Calculated properties

formula, symmetry, theory, r2SCAN-calculated ε_inf
chalcopyrite MgSnAs2, I-42d, r2SCAN meta-GGA, 9.63
tetragonal BiOS, "I4/mmm, No. 139", r2SCAN meta-GGA, 8.90
orthorhombic NaPtRhO4, "Pnma, No. 62", r2SCAN meta-GGA, 8.47
monoclinic Sr3WO6, "P2_1/c, No. 14", r2SCAN meta-GGA, 3.91
cubic Rb2Ti2O5, "P-43m, No. 215", r2SCAN meta-GGA, 2.64
monoclinic Na3Mg4CdOF11, "Pm, No. 6", r2SCAN meta-GGA, 2.17
monoclinic Be2Ge2As3P, "C2, No. 5", r2SCAN meta-GGA, 10.75
cubic Na3Ba2Th3F18, "Im-3m, No. 229", r2SCAN meta-GGA, 2.84
orthorhombic HgBe2Se3, "C222_1, No. 20", r2SCAN meta-GGA, 7.04
monoclinic Bi4Ti3O12, -, r2SCAN meta-GGA, 6.24
monoclinic BiAsO4, "C2/c, No. 15", r2SCAN meta-GGA, 5.65
trigonal MoAs2Te2, "P3m1, No. 156", r2SCAN meta-GGA, 13.68
monoclinic Bi3ScS6, "P2_1/c, No. 14", r2SCAN meta-GGA, 10.58
orthorhombic LuBeAlO4, "Pnma, No. 62", r2SCAN meta-GGA, 3.34
orthorhombic ZnAlSbTe, "Pmn2_1, No. 31", r2SCAN meta-GGA, 9.01
wadsleyite (Mg2SiO4), "Imma, No. 74", r2SCAN meta-GGA, 2.87